| Formula | Space group | System | Functional | Remark | Result |
|---|---|---|---|---|---|
| hydroxylated α-cristobalite SiO<sub>2</sub>(101) (single silanols, 4.9 OH/nm²) | - | C atom (in C8H17FeN2; bonded to 2 N and C) of the adsorbed product of the step O-H* + Fe(iPr-amd)2 → O-Fe(iPr-amd)* + HiPr-amd (iPr-amd = N,N'-diisopropylacetamidinato), coverage 0.61 per nm² | PBEsol ΔSCF on r2SCAN+rVV10 geometries | not checked against measurements; the product may have lower forms; less sure, as electrons probably drifted into a level that the hole pulls down | C 1s BE shift from C with 4 bonded H neighbors in CH<sub>4</sub> vapor 1.02 eV |
| CH<sub>3</sub>CH(CH<sub>3</sub>)OH adsorbate on Ir(111) precovered with acetylacetonate (acac) at an areal density of 3.1 nm⁻² | - | 1.61 nm² cell, acac: acetylacetonate | optB88-vdW//rev-vdW-DF2 | the same calculation in rev-vdW-DF2 missed its lab check on clean surfaces; the layer has a lower arrangement that the search missed; the search may have missed a lower arrangement of the layer; the clean surface's cell may differ in width; it binds differently on the clean surface | E<sub>ads</sub> − E<sub>ads</sub>(clean surface), positive if weaker 0.36 eV |
| HfAl | Cmcm | Cl at a vacancy of Al near Al on Hf's site | r2SCAN + defect scattering theory | not checked against measurements | orientationally averaged specific residual resistivity (dilute limit) 53.1 μΩ cm per at.%; dρ_0,a/dc (c → 0) 23.5 μΩ cm per at.%; specific residual resistivity along the b axis (dilute limit) 68.7 μΩ cm per at.%; dilute-limit defect resistivity per at.% for current along c 67.2 μΩ cm per at.% |
| amorphous oxide with a metal composition of In:Ga:Zn = 4:1:1 | - | O atom (bonded to 2 In and 1 Zn; 3.12 Å from the defect) at interstitial H (charge +1; as a hydroxyl; nearest metals Ga at 2.6 Å, In at 2.6 Å, In at 2.8 Å, In at 3.0 Å and In at 3.3 Å) | r2SCAN | not checked against measurements; a learned potential made the glass; the structure isn't a minimum in HSE06; includes a lasting rearrangement of the glass; without the cell's charged background, about 0.2 eV higher per unit of positive charge; with the core hole its sign may differ | O 1s binding energy shift in the initial-state approximation, relative to the O mean in the pristine film -0.48 eV; initial-state oxygen 1s core-electron binding energy minus that of the same atom without the defect 0.28 eV |
| SiH<sub>2</sub>I<sub>2</sub>* decomposition to SiH<sub>2</sub>I* + I* over Co/Si-terminated CoSi(100) with 13.7 atoms/nm² of predeposited silicon | - | 1.17 nm² cell | rev-vdW-DF2 | this method missed its lab check on clean surfaces' barriers | activation energy from the adsorbed reactant 0.28 eV; reverse activation barrier from the separately adsorbed products 1.48 eV; transition-state energy relative to the gas-phase reactant -0.34 eV |
| amorphous oxide with a metal composition of In:Ga:Zn = 3:1:1 | - | Zn atom (bonded to 3 O; to 4 O without the defect; 2.29 Å from the defect) at an O vacancy holding one H (charge -1; as H on metal; the missing O was bonded to 2 In and 2 Zn; nearest metals Zn at 1.9 Å, In at 2.2 Å, In at 2.3 Å, Zn at 2.3 Å and Zn at 3.0 Å) | r2SCAN | such values missed their lab check; a learned potential made the glass; it may ionize in a larger cell; metals trap two of the electrons, and in HSE06 such forms are almost never as stable as charge +1 | ⁶⁷Zn NMR quadrupolar coupling parameter C_Q 44.8 MHz; asymmetry parameter of the nuclear quadrupole interaction 0.29 |
| pristine MgO(100) | - | ordered monolayer of the phosphonic acid C12H27O3P (R-PO(OH)2 → RPO3H* + H*, R = dodecyl, H* on a surface anion), 4.55 molecules per nm², 2 per cell | rev-vdW-DF2 | this kind of calculation missed its lab check; such changes were mostly too negative; protons moved, so the layer isn't quite the equation's product; the molecules pull a cation off the surface, and may etch it | work function shift relative to the uncoated surface, from the vacuum potential step in the absence of band bending 0.06 eV |
| 3C-SiC | - | vanadium substitutional on C, charge +1, 2 unpaired electrons, V relaxed off the site, like an interstitial beside a vacancy, no free-carrier scattering, 1e20 defects/cm³ | r2SCAN + T-matrix and Boltzmann transport | this method missed its lab check on dopants that give free carriers; the defect's scattering is probably a little low; leaves out scattering by the defect's spin or reorientation | mean phonon scattering rate at 2 THz due solely to defect-induced IFC changes 0.90 ns⁻¹; mean phonon scattering rate at 3 THz due solely to defect-induced IFC changes 9.0 ns⁻¹; mean phonon scattering rate at 4 THz due solely to defect-induced IFC changes 190 ns⁻¹; mean phonon scattering rate at 6 THz due solely to defect-induced IFC changes 170 ns⁻¹; mean phonon scattering rate at 8 THz due solely to defect-induced IFC changes 200 ns⁻¹; mean phonon scattering rate at 12 THz due solely to defect-induced IFC changes 160 ns⁻¹ |